Calculated properties

At the PBEsol level, the (11-20) surface of TiWHf2C4 (R3m) (7.9 Å thick film) shows a work function φ of 3.86 eV. At the HSE06 level, the (11-20) surface of Cu5Ni (P-3m1) (3.8 Å thick film) (remark: doubtful) shows a work function φ of 4.38 eV. At the HSE06 level, the (100) surface of AuSrP (I-4m2) (4.3 Å thick film) shows a work function φ of 2.62 eV. At the HSE06 level, the (001) surface of Mo5Nb6Ge (Immm) (6.8 Å thick film) shows a work function φ of 4.87 eV. According to r²SCAN, the (100) surface of Y3CTe (Cmcm) (7.6 Å thick film) has a work function φ of 2.97 eV. According to PBEsol, the (11-20) surface of Hf2Mg3 (R-3m) (9.5 Å thick film) has a work function φ of 3.47 eV. According to HISS, a (100) film of TaWAu (about 8 Å thick) has a work function φ of 4.17 eV. According to HSE06, the (10-10) surface of Sc2C (P-3m1) (11.4 Å thick film) has a work function φ of 2.88 eV. At the LDA level, a thin (010)-oriented layer of Al3Au2NiZrSc2 (~12 Å slab cut parallel to {10-10} of the hexagonal parent structure, with Ag occupying the outermost Au sites) shows a work function φ of 3.38 eV. According to HSEsol, the (11-20) surface of WMoCrC3 (P3m1) (4.3 Å film) has a work function φ of 4.53 eV. According to TASK, the (110) surface of SnAuSb2 (I-42d) (4.5 Å thick film) has a work function φ of 4.64 eV. According to r²SCAN, the (11-20) surface of SnPtSc (P6_3mc) (9.0 Å thick film) has a work function φ of 4.37 eV. According to optB86b-vdW, the (100) surface of Mg8Bi (I4/mmm) (9.7 Å film) has a work function φ of 3.64 eV. According to rMS-RPBEl, the (010) surface of AlZr2Si2 (C2/c) (5.2 Å thick film) (remark: doubtful: the k-mesh, or the interpolation on it, may be too coarse) has a work function φ of 3.69 eV. According to HSE06, the (010) surface of AgPtY (Cmcm) (19.0 Å thick film) has a work function φ of 2.62 eV. According to LDA, the (100) surface of InZnAu4Sr (I-4m2) (10.6 Å thick film) has a work function φ of 4.78 eV. At the LDA level, the (10-11) surface of Zr2Sc3N4 (R-3m) (5.5 Å thick film) shows a work function φ of 3.56 eV. According to PBEsol, the (001) surface of MgCaBa3 (Cmcm) (6.2 Å thick film) has a work function φ of 2.48 eV. At the r²SCAN level, the (100) surface of GaZn3Cu (Cmcm) (6.4 Å thick film) shows a work function φ of 4.60 eV. According to r²SCAN, the (100) surface of AuNb (Cmme) (7.2 Å thick film) has a work function φ of 4.41 eV. According to HISS, the (001) surface of Au2Nb (I4/mmm) (18.1 Å thick film) has a work function φ of 4.32 eV. According to HSE06, the (010) surface of Y6BSe3S2 (C2/m) (11.7 Å thick film) has a work function φ of 2.39 eV. At the PBEsol level, the (100) surface of InAu2Pd (I-4m2) (10.3 Å thick film) shows a work function φ of 4.74 eV. At the r²SCAN level, Cu substituting for Ge in a sheet of Ge2AlTaO6 (1 in 6) (remark: doubtful) shows a work function φ of 6.15 eV. According to r²SCAN, the (11-20) surface of Zn4AgAu3 (R-3m) (4.4 Å thick film) has a work function φ of 4.55 eV. According to r²SCAN, the (110) surface of In4AgRh5 (P4/mmm) (9.0 Å thick film) has a work function φ of 4.60 eV. According to r²SCAN, the (101) surface of AlGa4Co5 (P4/mmm) (11.1 Å thick film) (remark: doubtful) has a work function φ of 4.25 eV. At the PBEsol level, the (100) surface of PtMg2SrSi (I4mm) (6.6 Å thick film) shows a work function φ of 3.45 eV. At the HSE06 level, the (010) surface of WMoGe2Si2 (Amm2) (6.9 Å film) shows a work function φ of 4.38 eV. At the HSE06 level, the (110) surface of TaTi2Ge (P4/mmm) (11.7 Å thick film) shows a work function φ of 4.61 eV. According to PBEsol, the (11-20) surface of MnTiSb (P6_3/mmc) (4.5 Å thick film) (remark: doubtful) has a work function φ of 4.37 eV. According to r2SCAN+SOC, the (010) surface of AgPd5Ca6 (Cmmm) (22.3 Å thick film) has a work function φ of 2.87 eV.